{"compound": "gaseous Hf(MeCp)(NMe2)3⁺", "system": "doublet, cation of: tris(dimethylamido)(methylcyclopentadienyl)hafnium", "method": "ωB97X-D3(BJ)", "smallest ∠(N–Hf–N) [degrees]": 102, "largest ∠N–Hf–N [degrees]": 110}